{"formula": "K5Sr2O2", "sg": "P4/mmm", "xc": "BEEF-vdW", "magnetic moment [μB/atom]": 0.00}
{"formula": "ZrBr2", "sg": "P63/mmc", "case": "carriers: holes", "xc": "PBEsol, with HSE06's band energies", "hole mobility from full matrix elements, along the best axis [cm²/(V s)]": 1400, "hole mobility in the basal plane [cm²/(V s)]": 1400, "hole mobility along c, where the crystal is tetragonal, trigonal or hexagonal [cm²/(V s)]": 240, "weighted hole mobility, the mobility times the density-of-states mass to the power 3/2 [cm²/(V s)]": 1200, "momentum relaxation time of holes [fs]": 340, "size of the Seebeck coefficient with 10¹⁸ holes per cm³, by that model [μV/K]": 460}
{"formula": "NaAgSiS3", "sg": "Cc", "case": "gap: HSE06, wavelength: 193, period: 100, width: 30, height: 150", "xc": "r2SCAN with the gap of HSE06, with independent particles", "film's refractive index n at 193 nm": 2.33, "film's extinction coefficient k at 193 nm": 1.14}
{"formula": "Pb₈S₁₁", "sg": "No. 5", "xc": "optB86b-vdW", "magnetic moment [μB/atom]": 0.00}
{"formula": "Cu3Ge15O26", "sg": "Pm", "case": "wavelength: 555, thickness: 200", "xc": "DFT (r2SCAN)", "least plasma energy over polarisations [eV]": 0.66, "ratio of the second-greatest to the greatest of the three principal plasma energies": 0.70, "reflectance at 555 nm [%]": 15, "plasmonic quality −ε1/ε2 at 555 nm": 0.00, "lightness L*": 47, "redness a*": 9}
{"formula": "RaSiO₃", "sg": "No. 15", "xc": "DFT (r2SCAN)", "electronic permittivity by r2SCAN": 2.69}
{"formula": "LiNbO₃ (lithium niobate)", "sg": "No. 29", "case": "window: 120 400", "xc": "DFT (r2SCAN)", "remark": "with a line 73% as strong at 213 cm⁻¹", "strongest Raman line between 120 and 400 cm⁻¹ [cm⁻¹]": 205}
{"formula": "MnTe", "sg": "F-43m", "xc": "Boltzmann equation in r2SCAN+rVV10", "share of the lattice thermal conductivity that is tunnelling between modes at 300 K by the Boltzmann equation in r2SCAN [%]": 0.97, "mean width of the phonons, as a share of their frequency, at 300 K by the Boltzmann equation in r2SCAN [%]": 1.37}